compound & symmetry & method & mean atomic volume [Å³ per atom] \\
\hline
MgBi2O5 & Cmcm & PBEsol & 15.5 \\